First-principles data

formation of NH2* and H* from NH3* on the Rh(211) slab with EtCp preadsorbed at a surface density of 1.7 nm⁻², 1.78 nm² surface supercell
functional: RPBE//rev-vdW-DF2
activation barrier from the adsorbed reactant: 1.12 eV
reverse activation barrier from the separately adsorbed products: 1.45 eV

breakdown of CH2C already adsorbed on Al/Ru-terminated RuAl(110) into CH2* and adsorbed C
functional: optB88-vdW//rev-vdW-DF2
remark: the same calculation in rev-vdW-DF2 missed its lab check
activation barrier from the adsorbed reactant: 1.65 eV

decomposition of surface-bound AlH(CH3)Cl to surface-bound AlHCl and CH3 on aluminum-terminated NiAl(100)
functional: rev-vdW-DF2
remark: this method missed its lab check
activation barrier from the adsorbed reactant: 0.48 eV
energy of the transition state relative to the gas-phase reactant: -2.06 eV

Al(N(CH3)2)2F* → Al(N(CH3)2)2* + F* on the Al-terminated D0₂₃ ZrAl3(110) surface
functional: rev-vdW-DF2
remark: this method missed its lab check
activation barrier from the adsorbed reactant: 0.56 eV
energy of the transition state relative to the gas-phase reactant: -2.54 eV

CH2CHC* → CHCHC* + H* step on the (101) face of Al/Cu-terminated θ-CuAl2
functional: r2SCAN+rVV10//rev-vdW-DF2
remark: the same calculation in rev-vdW-DF2 missed its lab check; the surface itself rearranges
activation barrier from the adsorbed reactant: 1.23 eV

elementary step cyclo[C(CH3)CH(O)CHCCH]* → cyclo[C(CH3)CCCHCH(O)]* + H* on the Ir(100) surface
functional: r2SCAN+rVV10//rev-vdW-DF2
remark: the same calculation in rev-vdW-DF2 missed its lab check
activation barrier from the adsorbed reactant: 0.47 eV

the reaction MoCp(CO)2(NO)* → MoCp(CO)(NO)* + CO* on Mo(321) precovered with 10.8 O per nm², 1.67 nm² cell
functional: RPBE//rev-vdW-DF2
activation barrier from the adsorbed reactant: 0.76 eV
energy of the transition state relative to the gas-phase reactant: 0.77 eV
energy of the transition state less that on the clean surface, both relative to the gas: 3.57 eV

Cl loss from TiCl4* to form TiCl3* and Cl* on the Si-terminated (111) facet of C54-type TiSi2 already bearing 5.9 I adatoms per nm², 1.36 nm² surface supercell
functional: optB88-vdW//rev-vdW-DF2
remark: the same calculation in rev-vdW-DF2 missed its lab check on clean surfaces' barriers; the layer has a lower arrangement that the search missed; only an estimate, as no saddle converged
activation barrier from the adsorbed reactant: 0.52 eV

reaction (CH3)2NNH2* → N(CH3)2* + NH2* on Ru(0001) precovered with 1.3 dmpd per nm², 1.59 nm² cell, dmpd: 2,4-dimethylpentadienyl
functional: RPBE//rev-vdW-DF2
activation barrier from the adsorbed reactant: 0.48 eV

reaction Al(CH3CH(CH2)CH3)(iPr-amd)* → Al(iPr-amd)* + CH3CH(CH2)CH3* on Al/Cu-terminated η2-CuAl(001) (axes b < c < a), iPr-amd: N,N'-diisopropylacetamidinate
functional: optB88-vdW//rev-vdW-DF2
remark: the same calculation in rev-vdW-DF2 missed its lab check
activation barrier from the adsorbed reactant: 0.92 eV

H loss from SiH3Cl* to form SiH2Cl* and H* on the Si-terminated (112) facet of tetragonal-phase WSi2 already carrying 14.5 Si adatoms per nm², 1.24 nm² surface supercell
functional: r2SCAN+rVV10//rev-vdW-DF2
remark: the same calculation in rev-vdW-DF2 missed its lab check on clean surfaces' barriers; the surface itself rearranges; the layer rearranges into a lower form than its reference; an adsorbed state may be short-lived; the search may have missed a lower arrangement of the layer
activation barrier from the adsorbed reactant: 0.34 eV